Simulation summary

HSE06 predicts that P in an interstitial position in beta-silicon nitride in No. 176 (defect charge +2, spin magnetic moment 1 μ_B) has a minimum phosphorus–nitrogen separation r_min of 1.89 angstrom, a spring constant for stretching between phosphorus and the closest nitrogen atom of 4.6 eV/Å², a d(P–N) for the 2nd closest N atom of 1.89 angstrom, a P–N stretching force constant for the 2nd nearest N atom of 5.0 eV/Å², a minimum phosphorus–silicon separation r_min of 2.48 angstrom and a spring constant for stretching between phosphorus and the closest silicon atom of 7.2 eV/Å².